First-principles data

According to DFT-LDA, BeCdZnS$_3$ (beryllium cadmium zinc sulfide) [Cm, No. 8] has a hole effective mass m$_h$* harmonically averaged over directions of 0.430 m₀.

According to SevenNet-l3i5 (machine-learned potential), K2EuCdBiSb [I212121] (remark: without LO-TO splitting) has a highest-frequency Γ mode without LO–TO splitting of 129 cm^-1.